Simulation summary

r²SCAN+rVV10 gives AlBr3Hg3Te3 [R3] a compression modulus of 21 GPa.

r²SCAN with hybrid band edges predicts that amorphous Al0.5Si0.5O0.39N0.91 on 4H-SiC (remark: a learned potential made the glass; this method failed a lab check: barrier for electrons) has a conduction band discontinuity (Al0.5Si0.5O0.39N0.91 minus 4H-SiC) of 1.06 eV.

r²SCAN+rVV10 predicts that orthorhombic InGaN2 (010) [wurtzite (10-10)] with a trigonal PtSe2 (0001) overlayer has a minimum atom–atom distance between film and substrate of 2.67 Å and an interface dipole Δ of 0.132 eV.

HSE06 + SOC gives the CdSe/MgSe interface, coherently strained to (001)-oriented GaSb a conduction-band edge of MgSe above that of CdSe of 1.27 eV, a valence-band edge of CdSe above that of MgSe of 0.703 eV, a calculated energy gap of CdSe of 1.39 eV and a calculated energy gap of MgSe of 3.36 eV.

r²SCAN+rVV10 gives orthorhombic RuSb2 (010) with a cubic CaF2 (111) overlayer an interfacial work of separation of 0.264 J/m², a minimum atom–atom distance between film and substrate of 3.21 Å and an interface dipole Δ of -0.0366 eV.

DFT-r2SCAN predicts that Sc6Zn2N (scandium zinc nitride) [Fm-3m] has a ρ of 4.04 g/cm3, an energy relative to the most stable decomposition products of 70 meV atom⁻¹, an atomization energy per atom of 4.19 eV/atom and a N(E_F) of 0.70 per eV per atom.

r²SCAN+rVV10 gives tetragonal MgF2 (100) with an α-W (110) overlayer (remark: this method failed a lab check: work of separation) an interfacial work of separation of 0.916 J/m².

r²SCAN+rVV10 predicts that trigonal CaI2 (0001) with an α-Ga (100) overlayer (remark: this method failed a lab check: work of separation) has an interfacial work of separation of 0.247 J/m².

HSE06 + SOC gives the In0.3125Ga0.6875As0.25Sb0.75/AlSb interface, coherently strained to (001)-oriented GaSb a conduction-band edge of AlSb above that of In0.3125Ga0.6875As0.25Sb0.75 of 0.798 eV, a valence-band edge of In0.3125Ga0.6875As0.25Sb0.75 above that of AlSb of 0.345 eV, a calculated energy gap of In0.3125Ga0.6875As0.25Sb0.75 of 0.313 eV and a calculated energy gap of AlSb of 1.46 eV.

r²SCAN+rVV10 with HSE06 band edges gives cubic SrF2 (110)/cubic Y2Ti2O7 (110) a valence-band edge of SrF2 above that of Y2Ti2O7 of -2.44 eV and a conduction-band edge of SrF2 above that of Y2Ti2O7 of 2.13 eV.

r²SCAN+rVV10 with HSE06 band edges gives cubic NaCl (100)/cubic SrTiO3 (100) a valence-band edge of NaCl above that of SrTiO3 of -0.109 eV and a conduction-band edge of NaCl above that of SrTiO3 of 3.24 eV.

r²SCAN+rVV10 gives β-TeO3 (11-20) with a fcc Pt (111) overlayer, fit 2 a minimum atom–atom distance between film and substrate of 1.98 Å and an interface dipole Δ of -0.959 eV.